First-principles data

With rSCAN, we obtain for C1 Hf1 N1 Zr1 [P3m1] (on the lattice of HfMoCN) an average DOS within approximately ±0.2 eV of the Fermi level of 0.372 states/eV per atom and a ⟨vF⟩ of 4.504 10⁵ m/s. With HSE06, we obtain for PbCdS2 [R-3m] a calculated direct band gap of 1.721 eV.